{"compound": "MgSnSb", "space_group": "P2₁/m", "method": "r²SCAN+rVV10", "average volume per atom [Å³/atom]": 27.2}
{"compound": "ordered Mg₀.₂Zn₀.₈Pt", "space_group": "P4/mmm", "method": "DFT-r2SCAN", "free-carrier plasma frequency [eV]": 6.81, "vF,rms [×10⁵ m/s]": 11.2, "figure of merit ρ0λ [×10⁻¹⁶ Ω m²]": 12.7, "lowest free-carrier plasma energy [eV]": 6.67, "largest intraband plasma frequency [eV]": 6.87, "product of resistivity and electron mean free path along the most favourable axis [×10⁻¹⁶ Ω m²]": 12.3}
{"compound": "PtCuAl", "space_group": "Fdd2", "method": "DFT-r2SCAN", "real part of the relative permittivity at 633 nm": -4.1, "imaginary permittivity ε″ at 633 nm": 20}
{"compound": "NiMnTe4", "space_group": "P2/m", "method": "r²SCAN+rVV10", "net magnetization [μB per atom]": 0.57}
{"compound": "C₁₄H₁₁N₃S", "space_group": "C2", "method": "r²SCAN+rVV10 shifted to the HSE06 gap", "principal refractive index at 589 nm (48° from a)": 1.94, "index of refraction along b at a wavelength of 589 nm": 1.95, "refractive index (589 nm, 17° from c)": 2.04}
{"compound": "SrCoTaO₅", "space_group": "C2/c", "method": "r²SCAN+U", "conduction-band effective mass at 13° from [101̄] [m_e]": 9.2, "conduction-band effective mass at 6° from [101] [m_e]": 16}
{"compound": "NaTlCaF₆", "space_group": "P4₂nm", "method": "r²SCAN shifted to the HSE06 gap", "optical absorption edge at 1 μm⁻¹ (direct transitions only) [eV]": 6.12, "computed onset–gap separation (E_onset − E_gap) [eV]": 0.41, "optical absorption edge at 10 μm⁻¹ (direct transitions only) [eV]": 6.45, "α at 589 nm (direct transitions only) [per μm]": 0.00, "photovoltaic efficiency limit of a 0.5 μm film from direct optical transitions [%]": 0.0}
{"compound": "Ba5SrPd4", "space_group": "C2/m", "method": "DFT-r2SCAN", "net magnetization [μB per atom]": 0.06}